DFT results

A surface Ru atom (bonded to 6 Al and 4 Ru, and to I of the adsorbate; level with the adsorbate-free surface's top heavy atom; one of 4 alike) beside intact adsorbed TiI4 on bare RuAl(110) (coverage 1.00 per nm²) was studied in RPBE ΔSCF on r2SCAN+rVV10 geometries (remark: its lab check passed, but had no case like this; partly dissociated, with a bond stretched by over 18%; at best metastable, as a reacted form is lower), where its ΔBE(Ru 3d5/2) vs. the substrate peak equals 0.02 eV.